Q: What does AM05 give for a neutral Al vacancy (site 2 of 2) in AlBAs2 [R3m] (72-atom cell, from the pure elements) (remark: doubtful: it includes the strain energy of another functional's geometry)?
A: The energy of formation is 1.00 eV.

Task: estimate the PET-OMat-S (machine-learned potential) result for a neutral Zr-on-Mg antisite defect (next to 10 Mg and 2 Zr) in CaMg14Zr [P-6m2, No. 187] (32-atom supercell, elemental reference states).
Answer: energy of formation 0.31 eV

Task: estimate the MACE-MPA-0 (machine-learned potential) result for a neutral Co vacancy (16-fold site) in ZrCo5 [F-43m, No. 216] (24-atom supercell, Co-rich conditions).
Answer: energy of formation 1.54 eV

Task: estimate the HSE result for a neutral N vacancy (next to 3 Ca and 3 Ta) in CaMgTaN3 [P21/m, No. 11] (24-atom supercell, elemental reference states) (remark: doubtful: it includes the strain energy of another functional's geometry).
Answer: energy of formation 3.78 eV

Q: What does GGA-PBEsol give for a neutral S vacancy (site 4 of 4) in Zn7S4Se3 [Cm, No. 8] (28-atom supercell, elemental reference states)?
A: The energy of formation is 3.69 eV.

Q: What does LDA give for a neutral Si-on-Ge antisite in GeSiO4 [P-421m] (24-atom cell, from the pure elements) (remark: doubtful: it includes the strain energy of another functional's geometry)?
A: The energy of formation is -3.48 eV.

Q: What does PET-OMat-S (machine-learned potential) give for a neutral Lu vacancy in YLuSc2O6 [R3, No. 146] (40-atom supercell, elemental reference states)?
A: The energy of formation is 13.12 eV.

Q: What does GGA-PBEsol give for a neutral Ag vacancy in Sc3Pt2Ag3 [P31m, No. 157] (24-atom supercell, elemental reference states)?
A: The energy of formation is 1.34 eV.